Calculations on VSSe [P-6m2, #187] with PBE+D3(BJ) yield a density of 5.062 g/cm³, a mean distance to the nearest neighbour of 2.409 Å, a lattice constant a of 3.210 Å, a lattice constant c of 11.91 Å and a mean distance from the V site to its 6 nearest neighbours of 2.409 Å.
With PBE, we obtain for CoPO4 [P3121] a density of 2.941 g/cm³, a mean distance to the nearest neighbour of 1.601 Å, a lattice constant a of 5.159 Å, a lattice constant c of 11.31 Å and a mean distance from the Co site to its 4 nearest neighbours of 1.862 Å.